CPtV₂ (space group P6₃/mmc) was studied in r²SCAN, where its volume per atom equals 11.7 Å³ per atom.

Nb₂O₁₀Sr₂TiTl₂ (space group Ccc2) was studied in r²SCAN, where its volume per atom equals 14.4 Å³ per atom.

Within r²SCAN, RbVO2 (space group R-3m) is found to have a volume per atom of 13.3 Å³ per atom.

CsRb3V4F12 (space group P63/mmc) was studied in HSE06, where its volume per atom equals 16.8 Å³ per atom.

Within r²SCAN, AsNi₂Te (space group P6̄m2) is found to have a volume per atom of 16.2 Å³ per atom.

Within r²SCAN, CaSn₂Te₃ (space group Immm) is found to have a volume per atom of 32.7 Å³ per atom.

Within r²SCAN, C₃UZr₂ (space group Immm) is found to have a volume per atom of 13.8 Å³ per atom.

Within r2SCAN+U, Nb₂O₅₃Ti₂₄ (space group C2) is found to have a volume per atom of 11.4 Å³ per atom.

B₅₄Mg₂₆Th (space group P6/mmm) was studied in r²SCAN, where its volume per atom equals 9.8 Å³ per atom.

Ba₁₆O₄₈PtSr₇U₈ (space group I4/m) was studied in r²SCAN, where its volume per atom equals 17.2 Å³ per atom.

Within r²SCAN, N₃RbS₄Sc₆ (space group P3̄m1) is found to have a volume per atom of 16.1 Å³ per atom.

Within r²SCAN, Mn₂O₆Sn (space group P4₂/mnm) is found to have a volume per atom of 10.1 Å³ per atom.